First-principles data

- ZnMn₃O₄ (P-43m, no. 215): PBEsol (remark: not the ground state) energy relative to the composition-weighted average of ZnO and MnO in their F-43m forms -18.79 meV atom⁻¹, ν_H 0.427, polycrystalline P-wave velocity 5.781 km/s, speed of sound (shear waves, polycrystal) 2.064 km/s, elastic Debye temperature θ_D 298.7 K